Computed values

[PBEsol ΔSCF on r²SCAN+rVV10 geometries] pristine Cu(100), surface Cu atom (bonded to 8 Cu, and to N of the adsorbate; 0.2 Å above the adsorbate-free surface's top heavy atom; one of 3 alike) beside reacted Sn(NMe2)4 (split into C6H18N3Sn (on Cu) and C2H6N (on Cu)), coverage 0.99 per nm² (remark: its lab check passed, but had no case like this; other products may be lower): Cu 2p3/2 binding energy (referenced to the Fermi level, calibrated to one measured line) = 932.42 eV, ΔBE(Cu 2p3/2) vs. the substrate peak = -0.39 eV